[PBEsol] scandium (Fm-3m): density of states within about 0.2 eV of the Fermi energy = 1.840 states/eV per atom, average vF = 2.701 10⁵ m/s, ΔE vs. HCP = 44.80 meV per atom
[r²SCAN] CuO (P42/mmc), +2% uniaxial strain along [110], other dimensions held: density of states within about 0.2 eV of the Fermi energy = 0.551 states/eV per atom, average vF = 2.963 10⁵ m/s, elastic strain energy = 2.130 meV per atom, σ_uniaxial (tensile > 0) = 3.196 GPa
[LDA] TiTaAl₆ (P4/mmm): density of states within about 0.2 eV of the Fermi energy = 0.274 states/eV per atom
[PBEsol] PbAlGeH (P3m1), +1.5% uniaxial strain along [0001]: density of states within about 0.2 eV of the Fermi energy = 0.122 states/eV per atom, elastic strain energy = 0.594 meV per atom, σ_uniaxial (tensile > 0) = 0.609 GPa